DFT results

We ran HSE12 on the (001) surface of Mo₅Nb₆Pt (space group Immm) (6.8 Å film) (remark: doubtful: it includes the strain energy of another functional's geometry) and found that its γ_surf is 3.42 J m⁻². When the (100) surface of AlHfNbO₆ (space group P4₂nm) (7.0 Å film) is calculated with rMS-RPBEl (remark: doubtful: it includes the strain energy of another functional's geometry), the γ_surf is 0.93 J m⁻². When the (0001) surface of hcp Ca (space group P63/mmc) (19.2 Å film) is calculated with MEAM (force field), the γ_surf is 0.35 J m⁻². We ran PBEsol on the (001) surface of HfO₈Ti₂V (space group Immm) (9.9 Å film) and found that its γ_surf is 0.85 J m⁻². When the (100) surface of In₃NSb₂ (space group I4̄m2) (6.3 Å film) is calculated with HSE06 (remark: doubtful: it includes the strain energy of another functional's geometry), the γ_surf is 0.39 J m⁻². We ran HISS on the (100) surface of MnW₄ (space group I4/m) (6.9 Å film) (remark: doubtful: it includes the strain energy of another functional's geometry) and found that its γ_surf is 3.35 J m⁻². When the (010) surface of Al₂O₇Si₂ (space group C2/m) (12.2 Å film) is calculated with HSE06, the γ_surf is 1.21 J m⁻². We ran PBEsol+SOC on the (100) surface of Au₃Ni₄ (space group I4/mmm) (4.1 Å film) and found that its γ_surf is 1.82 J m⁻². When the (112̄0) surface of AlGa₂InO₆ (space group R3̄) (10.3 Å film) is calculated with LDA (remark: doubtful: it includes the strain energy of another functional's geometry), the γ_surf is 1.77 J m⁻². We ran r2SCAN on the (100) surface of magnesium telluride (space group P4₂/mnm) (15.5 Å film) and found that its γ_surf is 0.26 J m⁻². When the (001) surface of SrGaP (space group Pnma) (8.7 Å film) is calculated with SevenNet-l3i5 (machine-learned potential), the γ_surf is 0.56 J m⁻². When the (110) surface of TiW₄ (space group I4/m) (14.9 Å film) is calculated with HSE06 (remark: doubtful: it includes the strain energy of another functional's geometry), the γ_surf is 4.13 J m⁻².